Q: What does DFT-HSE06 give for Ni4PdCo3 in #25?
A: The net spin moment is 1.16 Bohr magnetons per atom.

Task: estimate the BEEF-vdW result for Fe3Co2Al3 in R3m (at 3 GPa).
Answer: net spin moment 0.43 Bohr magnetons per atom